DFT results

Calculations on Ca6Si2O in Fm-3m, #225 with r2SCANh yield a theoretical lowest direct bandgap of 0.945 eV.
Calculations on molybdenum dinitride in P-6m2, #187 (ε_biax = +0.75% in the (0001) plane) with HSE06 yield a theoretical lowest direct bandgap of 1.739 eV.
With HSEsol, we obtain for ordered Mg0.75Cd0.25S in P-43m, #215 a theoretical lowest direct bandgap of 3.726 eV.
With r2SCAN, we obtain for MnPSe in Pmn21, #31 (remark: doubtful: the gap is so narrow that the bands may be crossed or inverted) a theoretical lowest direct bandgap of 0.060 eV.
With HSE06, we obtain for Al6P3As2Sb in P-4m2, #115 a theoretical lowest direct bandgap of 1.586 eV.
With TPSS, we obtain for Hf2SnSiO8 in Immm, #71 a theoretical lowest direct bandgap of 2.274 eV.
Calculations on ordered Ga0.5Al0.5N in Pmm2, #25 with HSE06 yield a theoretical lowest direct bandgap of 3.929 eV.
With GW (G₀W₀@PBEsol), we obtain for half-Heusler BiRhZr (cell parameters taken from ZrRhSb) a theoretical lowest direct bandgap of 1.762 eV.
Calculations on PbSr4Se5 in I4/m, #87 with HISS yield a theoretical lowest direct bandgap of 2.916 eV.
With HSE06, we obtain for Rb2TiF4Cl2 in C2/m a theoretical lowest direct bandgap of 5.030 eV, a Hill-averaged shear modulus GH of 7.10 GPa, an isotropic Young's modulus in the Voigt–Reuss–Hill (VRH) scheme of 18.38 GPa, a Poisson's ratio (Voigt–Reuss–Hill average) of 0.295, a longitudinal wave velocity of the polycrystalline aggregate of 2.843 km s⁻¹ and a polycrystalline transverse sound velocity of 1.533 km s⁻¹.
Calculations on tetragonal barium molybdate(VI) (+2.4% [100] uniaxial strain, lateral dimensions fixed) with PBEsol+U yield a theoretical lowest direct bandgap of 4.280 eV. Experimentally, unstrained BaMoO4 (scheelite, I41/a) has an optical gap of 4.5 eV (powder, ball-milled 5 h at 500 rpm, crystallite size 24 nm, UV-Vis absorption).
With B3PW91, we obtain for Ge5Si in I-4m2, #119 (+1.6% biaxial strain in (001), no Poisson relaxation) (remark: doubtful: the k-mesh, or the interpolation on it, may be too coarse) a theoretical lowest direct bandgap of 1.051 eV.
Calculations on Hf2SnS4TeSe in Cm (+1.12% shear strain between [100] and [010]) with HSE06+D3(BJ) (remark: doubtful) yield a theoretical lowest direct bandgap of 1.195 eV.
With HSE06, we obtain for GaCuCl4 in I-4, #82 a theoretical lowest direct bandgap of 3.905 eV.
With DD-PBE0, we obtain for GaSCl in P21/m a theoretical lowest direct bandgap of 5.079 eV.
Calculations on ordered Cd0.25Hg0.75O in Pm, #6 (ε_biax = +2% in the (010) plane) with r2SCAN yield a theoretical lowest direct bandgap of 1.225 eV.
Calculations on rhombohedral C3S (ε_biax = -2.4% in the (10-10) plane) with HSE06 yield a theoretical lowest direct bandgap of 4.781 eV.
With CAM-B3LYP, we obtain for LaGe2NbO8 in I-4, #82 a theoretical lowest direct bandgap of 7.554 eV, a Hill-averaged shear modulus GH of 63.33 GPa, an isotropic Young's modulus in the Voigt–Reuss–Hill (VRH) scheme of 171.6 GPa, a single-crystal elastic constant C11 of 343.5 GPa, a single-crystal elastic constant C12 of 180.7 GPa and a single-crystal elastic constant C13 of 135.6 GPa.
Calculations on caesium bifluoride in R-3m, #166 with r2SCAN+rVV10+SOC yield a theoretical lowest direct bandgap of 7.038 eV.
With r2SCAN0, we obtain for MgS2 in Pa-3, #205 (ε_biax = -2% in the (001) plane) a theoretical lowest direct bandgap of 4.622 eV.
Calculations on Ba2ReH7 in Cm with HISS+SOC yield a theoretical lowest direct bandgap of 2.943 eV.
With DD-r2SCANH, we obtain for Ca2SrO3 in Immm, #71 a theoretical lowest direct bandgap of 5.452 eV.
Calculations on Bi4Sr4Rb3K in I4mm, #107 (ε_biax = +3.6% in the (001) plane) with optB88-vdW yield a theoretical lowest direct bandgap of 0.776 eV.
Calculations on W2CrSe4Te2 in P3m1 with HSEsol (remark: not the ground state; doubtful) yield a theoretical lowest direct bandgap of 1.188 eV.